Calculated properties

HSE06 hybrid DFT gives a (110)-oriented tetragonal PbSnTe2 surface (No. 123) (9.6 Å thick film) an electron affinity of 3.7 eV.

DFT (PBEsol) predicts that a (11-20)-oriented rhombohedral magnesium silicon nitride surface (No. 166) (7.1 Å thick film) has an electron affinity of 2.8 eV.

DFT (PBEsol) gives a (111)-oriented elemental silicon surface (9.4 Å thick hydrogen-passivated film) an electron affinity of 3.8 eV.

DFT-LDA predicts that a 2D form of 3R-MoSSe (No. 160) (2 ML) (remark: doubtful) has an electron affinity of 5.1 eV.